Relaxed structures from a DFT study of O2 on S's site in free-standing monolayer 1T-ZrS2

They can include metastable forms and reference structures, such as a clean host or a free molecule. Learned potentials proposed many of the starting structures, and made any amorphous part.

A slab (O2S71Zr36, charge -1, net moment 1 μB), relaxed in HSE06:
109
Lattice="22.0655 0 0 -11.0328 19.1093 0 0 0 19" pbc="T T F"
S 20.153 0.937 7.579
S 1.935 1.018 7.682
S 0.064 4.41 7.732
S 16.519 1.058 7.844
S 18.355 4.311 7.81
S 7.341 16.948 7.82
S -7.33 16.959 7.834
S 11.039 16.986 7.777
S 5.559 1.088 7.886
S 9.204 1.083 7.95
S 12.865 1.086 7.942
S 3.66 4.267 7.904
S 14.705 4.276 7.949
S 11.034 10.584 7.946
S -5.506 13.792 7.913
S -1.832 13.804 7.947
S 1.84 13.798 7.938
S 5.518 13.782 7.916
S 9.192 13.77 7.877
S 12.875 13.782 7.881
S -3.663 16.999 7.919
S 0.004 17.003 7.931
S 3.671 16.986 7.907
S 7.35 4.255 7.969
S 11.04 4.25 7.99
S 5.473 7.403 7.998
S 9.19 7.41 7.992
S 12.9 7.408 7.995
S -3.657 10.609 7.975
S -0.013 10.612 7.987
S 3.682 10.603 7.969
S 7.347 10.584 7.966
S 14.714 10.601 7.957
S -1.838 7.434 8.074
S 1.751 7.397 8.065
S 16.642 7.385 8.061
Zr -1.739 3.017 8.902
Zr 0.02 0.073 9.13
Zr 1.706 3.109 9.159
Zr 9.218 15.929 9.246
Zr -7.349 19.1 9.227
Zr 7.342 19.062 9.216
Zr 14.708 0 9.334
Zr 16.609 3.179 9.252
Zr 11.038 12.745 9.335
Zr -5.52 15.926 9.333
Zr 5.518 15.899 9.321
Zr 12.865 15.929 9.25
Zr 11.033 -0.001 9.382
Zr 5.466 3.177 9.354
Zr 9.186 3.181 9.412
Zr 12.894 3.183 9.414
Zr 3.63 6.341 9.418
Zr 7.337 6.357 9.421
Zr 11.042 6.364 9.426
Zr 14.751 6.37 9.434
Zr -5.494 9.54 9.403
Zr 1.827 9.543 9.412
Zr 5.506 9.548 9.423
Zr 9.195 9.551 9.406
Zr 12.881 9.559 9.402
Zr -7.349 12.74 9.358
Zr 3.674 12.731 9.384
Zr 7.363 12.739 9.361
Zr -3.687 12.757 9.386
Zr 0.009 12.754 9.395
Zr -1.838 15.925 9.362
Zr 1.845 15.926 9.36
Zr -3.678 19.107 9.363
Zr -3.568 6.304 9.54
Zr -1.842 9.599 9.472
Zr -0.091 6.339 9.568
O -0.043 2.084 9.743
O -1.745 4.907 10.048
S 18.596 2.141 10.565
S -9.264 18.117 10.634
S 9.26 18.116 10.622
S 3.551 2.098 10.678
S -7.392 14.896 10.747
S 7.393 14.89 10.743
S 11.034 14.901 10.726
S -5.561 18.059 10.748
S 5.575 18.065 10.725
S 7.315 2.117 10.805
S 11.042 2.117 10.834
S 14.788 2.115 10.764
S 1.755 5.113 10.799
S 16.602 5.208 10.838
S 5.475 5.268 10.835
S 7.353 8.484 10.85
S 11.038 8.494 10.843
S -5.531 11.706 10.815
S 1.852 11.702 10.833
S 5.528 11.687 10.823
S 9.205 11.695 10.801
S 12.867 11.698 10.803
S -3.69 14.885 10.803
S 0.006 14.882 10.811
S 3.701 14.879 10.796
S -1.845 18.051 10.806
S 1.865 18.052 10.799
S 9.186 5.299 10.854
S 12.894 5.296 10.857
S 3.668 8.462 10.852
S 14.716 8.491 10.851
S -3.708 8.562 10.887
S 0.033 8.574 10.898
S -1.841 11.727 10.858
S -1.864 5.884 11.421
